First-principles data

| Compound | Symmetry | Case | Method | Remark | Calculated bandgap [eV] |
|---|---|---|---|---|---|
| AlIn<sub>2</sub>Sb<sub>3</sub> | Imm2, #44 | - | GLLB-SC | - | 0.69 |
| In<sub>3</sub>Ti<sub>4</sub> | P6<sub>3</sub>/m, #176 | (10-11) surface, 7.8 Å thick film | HSE06 | - | 0.00 |
| Cl<sub>8</sub>Cs<sub>3</sub>I<sub>4</sub>KTe<sub>2</sub> | P-4m2, #115 | - | HSE06 | - | 2.27 |
| Al<sub>8</sub>As<sub>4</sub>GaInSb<sub>6</sub> | Pm, #6 | - | M05-2X | - | 2.65 |
| BeTe<sub>3</sub>Zn<sub>2</sub> | Imm2, #44 | - | LDA | - | 1.64 |
| potassium hexafluoroiridate(V) (KIrF<sub>6</sub>) | R-3m, #166 | (11-20) surface, 15.2 Å thick film | HISS | - | 2.62 |
| BaMgH4 | Cmcm | (110) surface, 3.9 Å film | r²SCAN | - | 3.44 |
| Co<sub>2</sub>Hf<sub>2</sub>In | - | (100) thin film, approximately 7 Å thick, indexed in the unit cell of the ordered structure | HSEsol | - | 0.00 |
| TiTaPt2Al4 | Pmm2 | - | HSE06 | - | 0.00 |
| BaSr3Ca2Tc2O12 | P-4 | - | HSE12s+SOC | doubtful: the run may have ended in a false, metastable or unconverged electronic or spin state | 0.00 |
| Nb5Ir4Pd | P4/mmm | (101) surface, 5.6 Å film | SOGGA | - | 0.00 |
| CaMg<sub>3</sub> | P6<sub>3</sub>/mmc, #194 | (10-10) surface, 11.7 Å thick film | HSE06 | - | 0.00 |
| Cd4Te2SSe | Cm | - | PBEsol+D3(BJ) | - | 0.58 |
| Ga<sub>4</sub>Rh<sub>5</sub>Ti | P4/mmm, #123 | (110) surface, 6.2 Å thick film | HSE06 | - | 0.00 |
| Al<sub>3</sub>Hf<sub>3</sub>Pd<sub>2</sub>Rh | - | (10-10) thin film, about 12 Å thick, orientation given in the ordered crystal's axes, with lithium in place of the outermost palladium | HSE06 | - | 0.00 |
| InIrY<sub>2</sub> | P4/mmm, #123 | - | BEEF-vdW | - | 0.00 |